Task: estimate the r2SCAN result for Ra3RuO6 (C2/m, monoclinic).
Answer: ΔEf -2.15 eV per atom

Task: estimate the r2SCAN result for Zr2Fe3Si (P63/mmc).
Answer: ΔEf -0.46 eV per atom

Q: What does r2SCANh give for Li2MnWO6 (R3, rhombohedral)?
A: The ΔEf is -2.20 eV per atom.

Experimentally, LaAl2 (Fd-3m) has a formation enthalpy of -36 kcal/mol, or -0.52 eV/atom (298 K).
Q: What does r2SCAN give for cubic Laves phase LaAl2?
A: The ΔEf is -0.54 eV per atom.

Task: estimate the r2SCAN result for Zr2Ge (I4/mcm).
Answer: ΔEf -0.81 eV per atom

Q: What does r2SCAN give for LiMgVO4 (Cmcm)?
A: The ΔEf is -2.73 eV per atom.

Task: estimate the r2SCAN result for MnNiAl2 (I4/mmm).
Answer: ΔEf -0.42 eV per atom

Task: estimate the r2SCAN result for Sn5Se6 (C2/m, monoclinic).
Answer: ΔEf -0.40 eV per atom